Task: estimate the LDA (VWN) result for HfNbV4 (No. 216).
Answer: density of states N(E) averaged over approximately EF ± 0.2 eV 1.811 states/eV per atom

Task: estimate the optB88-vdW result for GaBNP (No. 156) ((0001) in-plane biaxial strain of -3.6%).
Answer: directional harmonic mean hole mass ⟨1/mh*⟩⁻¹ 0.407 m0

Q: What does r2SCAN give for Mg2ScPd (F-43m)?
A: The mean atomic volume is 18.8 Å³/atom.

Task: estimate the PET-OMat-S (machine-learned potential) result for Pb7Ge4Si (No. 156).
Answer: elastic stiffness constant C44 5.71 GPa, Poisson's ratio νH in the Hill approximation 0.396, longitudinal sound velocity vl (polycrystalline) 2.468 km s⁻¹, transverse acoustic velocity vT in polycrystalline form 1.022 km s⁻¹ and Debye temperature from elastic constants 106.4 K

Task: estimate the PBEsol result for BaSrAlNbO6 (F-43m).
Answer: incompressibility 177 GPa

Task: estimate the HSE06 result for YZrIr2Al (No. 119) (under uniaxial strain of -2.4% in the [001] direction).
Answer: mean atomic volume 19.7 Å³/atom

Task: estimate the WC result for SrCaN4 (No. 5) (under uniaxial strain of -1% in the [010] direction).
Answer: mean atomic volume 13.7 Å³/atom

Task: estimate the PBEsol result for defect chalcopyrite zinc aluminum selenide.
Answer: modulus of rigidity (Hill average) 25.66 GPa, Young's modulus (Voigt–Reuss–Hill average) 64.14 GPa, elastic stiffness constant C11 62.66 GPa, elastic stiffness constant C12 30.16 GPa, elastic stiffness constant C13 33.45 GPa and elastic stiffness constant C33 65.09 GPa